compound  symmetry  case  theory  softest optical mode frequency at q = 0 (negative if unstable) [cm⁻¹]
Ba₂SbI  P3m1  -  PET-OMat-S (machine-learned potential)  40.39
NaZnP  P4/nmm  -3% uniaxial strain along [001]  GGA-PBEsol  106.4